DFT results

Within r²SCAN+rVV10, a freestanding (110)-oriented HfO$_{2}$ thin film 8 cation layers thick, cut from the ferroelectric orthorhombic Pca2_1 phase (c-axis polarization, 3 HCl added to each side of the slab, in-plane cell area 36 Å²) (remark: not checked against measurements; some molecules are loosely bound and turn easily; sensitive to the arrangement of H) is found to have an average bond length d of OH with 3 cation neighbors on the lower-vacuum-level side of 2.20 Å, an average net Bader charge of OH with 3 cation neighbors at the lower-vacuum-level surface of -0.67 e and a mean Bader charge of H2O bound to no cations (at the face with the lower vacuum level) of 0.03 e.